Computed values

[r2SCAN] TaRu3Al2 [P4/mmm]: a = 3.071 Å, c-axis length = 9.020 Å
[GFN1-xTB (tight binding)] W2TiMoSe8 [Cm]: D(E) averaged from about 0.4 eV below to about 0.4 eV above E_F = 0.434 states/eV per atom